Simulation summary

## monoclinic SrMnGeO5 (space group C2/c, No. 15)
r²SCAN+U results
net magnetic moment μ: 0.00 μ_B/atom

## orthorhombic intermetallic MnRuAl (space group Cmmm, No. 65)
DFT-r2SCAN results
net magnetic moment μ: 0.03 μ_B/atom

## tetragonal scandium manganese germanide (ScMnGe) (space group P4/nmm, No. 129)
DFT-r2SCAN results
net magnetic moment μ: 0.00 μ_B/atom

## tetragonal platinum phosphide (Pt2P) (space group I4/mmm, No. 139)
DFT-PBE results
net magnetic moment μ: 0.00 μ_B/atom